DFT results

* β-Si₃N₄, C incorporated on the Si sublattice, charge -3, spin 1/2, about C1 symmetry, nucleus: N with 1 C at 1.45 Å and 2 Si at 1.74 Å, 1.45 Å from the atom with the most spin: r2SCAN on HSE06 geometries (remark: this charge is never the stable one; in a test radical the isotropic part was over 25% off the all-electron value) a_iso(¹⁴N) 1.55 MHz, ¹⁴N anisotropic hyperfine constant b (A∥ = a + 2b) 3.61 MHz
* GaN, Mn incorporated on the Ga sublattice, charge 0, spin 2, about C3v symmetry, nucleus: N with 1 Mn at 1.91 Å and 3 Ga at 1.97 to 1.98 Å, 1.91 Å from the atom with the most spin: DFT-HSE06 a_iso(¹⁴N) -4.04 MHz, ¹⁴N anisotropic hyperfine constant b (A∥ = a + 2b) -1.85 MHz, C_Q(¹⁴N) 0.96 MHz, quadrupolar asymmetry parameter η_Q 0.00, spin-up minus spin-down electron count in the atom's Voronoi cell -0.095 electrons, s-projected spin magnetization within the atom's PAW sphere -0.008 electrons